| Compound | Symmetry | System | Functional | Result |
|---|---|---|---|---|
| ordered Ta0.5Nb0.5As0.5P0.5 | Imm2 | external pressure of 10 GPa | LAK | calculated energy band gap 0.00 eV |
| GaAlNAs | Pmm2 | on the lattice of GaAlNSb | PBE+D3(BJ) | density of states within about 0.2 eV of the Fermi energy 0.275 states/eV per atom; avg. Fermi velocity v_F 7.323 10⁵ m/s |